| Compound | Symmetry | System | Method | γ_surf [J/m2] |
|---|---|---|---|---|
| orthorhombic W2MoSi6 | #71 | (010) face, 7.9 Å film | GGA-PBE | 2.4 |
| tetragonal ordered PbS0.5Se0.5 | #99 | (110) face, 18.4 Å film | GGA-PBE | 0.2 |